PBE run on rhombohedral Ge1 Pt2 Si1 Ti2 (space group R3m), +1.6% (0001) biaxial strain finished: calculated Eg (direct) = 1.151 eV
LDA run on cubic Ag1 Ge1 Mn1 Pt1 (space group F-43m) finished: formation energy from the elements = 0.07 eV/atom
PBEsol run on trigonal Ca1 Se1 Te1 Zn1 (space group P3m1) finished: εs = 9.5
rev-vdW-DF2 run on MnNbS4 (space group Amm2), +2.4% biaxial strain in the (100) plane finished: largest atomic spin magnetic moment = 2.563 μ_B, direction-averaged in-plane stress σip (positive for tension) = 3.835 GPa